Simulation summary

crystal & case & functional & remark & result \\
\hline
OH-terminated amorphous SiO2 (4.1 OH nm⁻²) & reaction [C4H10O3P]* + Ru(PhEt)(Et-chd) → [C4H10O3P]Ru(PhEt)* + Et-chd (Ru(PhEt)(Et-chd) = (1-ethyl-1,4-cyclohexadiene)(ethylbenzene)ruthenium) at a full inhibitor layer of butylphosphonic acid (bound by BuPO3H2 + OH* → PC4H10O3* + H2O; 3.4 per nm²), 1.45 nm² periodic slab, gas held at 10 Pa & transition-state theory on rev-vdW-DF2//r²SCAN+rVV10 & not checked against measurements; no saddle was found; one patch of a glass that a learned potential made; the products lie above the transition state; the slab has a lower form; with estimated vibrations & base-10 logarithm of the per-site net rate in s⁻¹ at 150 °C, assuming no competing reactions -30.2; base-10 logarithm of the per-site net rate in s⁻¹ at 250 °C, assuming no competing reactions -23.6; base-10 logarithm of the per-site net rate in s⁻¹ at 350 °C, assuming no competing reactions -19.2 \\
bare Ru(0001) slab & reaction RuO4 → RuO3* + O* at a full inhibitor layer of thiophene (bound by thiophene → C4H4S*; 2.5 per nm²), less one molecule per cell,, 1.57 nm² periodic slab, gas held at 10 Pa & transition-state theory on optB88-vdW//r²SCAN+rVV10 & not checked against measurements; an unconfirmed saddle; other bonds change too; with estimated vibrations & base-10 logarithm of the per-site net rate in s⁻¹ at 150 °C, assuming no competing reactions 4.3; base-10 logarithm of the per-site net rate in s⁻¹ at 250 °C, assuming no competing reactions 4.2; base-10 logarithm of the per-site net rate in s⁻¹ at 350 °C, assuming no competing reactions 4.2 \\
bare W(110) slab & reaction Hf(NEtMe)4 → Hf(NEtMe)3* + NEtMe* (Hf(NEtMe)4 = tetrakis(ethylmethylamido)hafnium) at a full inhibitor layer of butylphosphonic acid (bound by BuPO3H2 → PC4H10O3* + ½ H2; 5.4 per nm²), less one molecule per cell,, 1.48 nm² periodic slab, gas held at 10 Pa & transition-state theory on optB88-vdW//r²SCAN+rVV10 & not checked against measurements; a surface atom is drawn up, over an unknown barrier; from a constrained structure, not a true saddle; its electronic state is in doubt; the final products' energy is unknown; the inhibitors move aside, over an unknown barrier; the reference layer relaxed to a lower form; with estimated vibrations & base-10 logarithm of the per-site net rate in s⁻¹ at 150 °C, assuming no competing reactions -134.3; base-10 logarithm of the per-site net rate in s⁻¹ at 250 °C, assuming no competing reactions -110.0; base-10 logarithm of the per-site net rate in s⁻¹ at 350 °C, assuming no competing reactions -93.5 \\
amorphous Si3N4 with 4.3×10¹⁴ cm⁻² NH2 and 4.3×10¹⁴ cm⁻² NH & reaction [C2H3O2]* + Ru(EtCp)(NC4H4) → EtCp* + [C2H3O2]Ru(NC4H4) (Ru(EtCp)(NC4H4) = (ethylcyclopentadienyl)(pyrrolyl)ruthenium) at a full inhibitor layer of acetic acid (bound by AcOH + NH2* → C2H3O2* + NH3; 4.3 per nm²), less one molecule per cell,, 1.16 nm² periodic slab, gas held at 10 Pa & transition-state theory on r²SCAN+rVV10 & not checked against measurements; from a constrained structure, not a true saddle; its edge-sharing tetrahedra may be unusually reactive; one patch of a glass that a learned potential made; the final products' energy is unknown; the slab has a lower form; with estimated vibrations & base-10 logarithm of the per-site net rate in s⁻¹ at 150 °C, assuming no competing reactions -52.6; base-10 logarithm of the per-site net rate in s⁻¹ at 250 °C, assuming no competing reactions -42.9; base-10 logarithm of the per-site net rate in s⁻¹ at 350 °C, assuming no competing reactions -36.3 \\
native copper oxide modeled as Cu2O(100) with 5.6 bridging OH nm⁻² & reaction O-H* + Si(nPr)(OMe)3 → O-Si(nPr)(OMe)2* + MeOH (Si(nPr)(OMe)3 = trimethoxy(propyl)silane), 1.43 nm² periodic slab, gas held at 10 Pa & transition-state theory on HSE06-D3(BJ)//r²SCAN+rVV10 & r2SCAN+rVV10 missed its lab check on sticking probabilities & base-10 logarithm of the per-site net rate in s⁻¹ at 150 °C, assuming no competing reactions -4.1; base-10 logarithm of the per-site net rate in s⁻¹ at 250 °C, assuming no competing reactions -4.3; base-10 logarithm of the per-site net rate in s⁻¹ at 350 °C, assuming no competing reactions -4.3; base-10 logarithm of the per-site net rate in s⁻¹ at 450 °C, assuming no competing reactions -4.4 \\
amorphous HfO2 with 6.7 OH per nm² & reaction O-H* + Hf(MeCp)2Me2 → O-Hf(MeCp)Me2* + MeCpH (Hf(MeCp)2Me2 = dimethylbis(methylcyclopentadienyl)hafnium) at a full inhibitor layer of aniline (bound by aniline + OH* → C6H6N* + H2O; 4.2 per nm²), less one molecule per cell,, 1.19 nm² cell, gas at 10 Pa & transition-state theory on HSE06-D3(BJ)//r²SCAN+rVV10 & not checked against measurements; a surface atom is drawn up, over an unknown barrier; an unconfirmed saddle; one patch of a glass that a learned potential made; with estimated vibrations & base-10 logarithm of the per-site net rate in s⁻¹ at 150 °C, assuming no competing reactions -29.7; base-10 logarithm of the per-site net rate in s⁻¹ at 250 °C, assuming no competing reactions -24.5; base-10 logarithm of the per-site net rate in s⁻¹ at 350 °C, assuming no competing reactions -21.0 \\
TiN(111), with a full layer of O in the places of the next N, and H on one O in three, carrying the product of O-H* + MoO2Cl2 → O-MoO2Cl* + HCl & reaction MoO2Cl* + H2 → MoHO2* + HCl, 0.93 nm² periodic slab, gas held at 10 Pa & transition-state theory on r²SCAN+rVV10 & not checked against measurements; a structure isn't fully relaxed; includes a surface proton's move; with estimated vibrations & base-10 logarithm of the per-site net rate in s⁻¹ at 150 °C, assuming no competing reactions -16.7; base-10 logarithm of the per-site net rate in s⁻¹ at 250 °C, assuming no competing reactions -12.9; base-10 logarithm of the per-site net rate in s⁻¹ at 350 °C, assuming no competing reactions -10.4; base-10 logarithm of the per-site net rate in s⁻¹ at 450 °C, assuming no competing reactions -8.6 \\
amorphous Al2O3 with 7.2 OH per nm² & reaction O-[C2H5]* + MoCl5 → O-MoCl4* + [C2H5]Cl at a full inhibitor layer of iodoethane (bound by EtI + H* → C2H5* + HI; 4.5 per nm²), less one molecule per cell,, 1.11 nm² cell, gas at 10 Pa & transition-state theory on rev-vdW-DF2//r²SCAN+rVV10 & not checked against measurements; one patch of a glass that a learned potential made; the slab has a lower form; with estimated vibrations & base-10 logarithm of the per-site net rate in s⁻¹ at 250 °C, assuming no competing reactions -7.3; base-10 logarithm of the per-site net rate in s⁻¹ at 400 °C, assuming no competing reactions -5.8; base-10 logarithm of the per-site net rate in s⁻¹ at 550 °C, assuming no competing reactions -4.8 \\
bare Mo(110) slab & reaction Ru(C6H6)(chd) → Ru(C6H6)* + chd* (Ru(C6H6)(chd) = (benzene)(1,3-cyclohexadiene)ruthenium), 1.12 nm² periodic slab, gas held at 10 Pa & transition-state theory on optB88-vdW//r²SCAN+rVV10 & r2SCAN+rVV10 missed its lab check on sticking probabilities; crowded by its periodic images; from a constrained structure, not a true saddle; the adsorbed molecule has a nearly broken bond; the product can fall back, so it assumes a further step that takes 1 s; with estimated vibrations & base-10 logarithm of the per-site net rate in s⁻¹ at 150 °C, assuming no competing reactions 0.6; base-10 logarithm of the per-site net rate in s⁻¹ at 250 °C, assuming no competing reactions 0.8; base-10 logarithm of the per-site net rate in s⁻¹ at 350 °C, assuming no competing reactions 0.9; base-10 logarithm of the per-site net rate in s⁻¹ at 450 °C, assuming no competing reactions 1.0 \\